DFT results

compound & space group & system & method & cleavage energy E$_{cl}$ [J/m²] \\
\hline
monoclinic Hf$_{2}$TaS$_{4}$Se$_{2}$ & No. 12 & two-dimensional crystal, 2 layers & rVV10 & 0.41 \\
tetragonal cobalt monotelluride & No. 129 & two-dimensional crystal, 4 layers & r2SCAN+rVV10 & 0.58 \\
orthorhombic plumbous oxide & No. 62 & two-dimensional crystal, 2 layers & vdW-DF & 0.29 \\
monoclinic HfTiS$_{2}$Se$_{2}$ & No. 12 & two-dimensional crystal, 1 layer & rVV10 & 0.40 \\
monoclinic Zr$_{3}$S$_{2}$Se$_{4}$ & No. 12 & two-dimensional crystal, 2 layers & rVV10 & 0.40 \\
trigonal Zr$_{3}$S$_{5}$Te & No. 157 & two-dimensional crystal, 1 layer & HSE06+D3 & 0.21 \\
InSiTe3 & C2/m & sheet, 1 layer & MACE-MPA-0+D3(BJ) (machine-learned potential) & 0.39 \\
orthorhombic BiSF & No. 62 & two-dimensional crystal, 2 layers & rVV10 & 0.81 \\
triclinic Sb$_{2}$SeTe$_{2}$ & No. 2 & two-dimensional crystal, 1 layer & MACE-MPA-0+D3(BJ) (machine-learned potential) & 0.47 \\
WMoO6 & Pm & sheet, 2 layers & r2SCAN+rVV10 & 0.46 \\
ZrNiBi & Cmcm & sheet, 1 layer & rVV10 & 0.61 \\
triclinic CuC$_{4}$NH$_{3}$I & No. 2 & two-dimensional crystal, 2 layers & MACE-MPA-0+D3(BJ) (machine-learned potential) & 0.24 \\